First-principles data

[revM06] CsAgS3 (C2/c): theoretical bandgap = 3.92 eV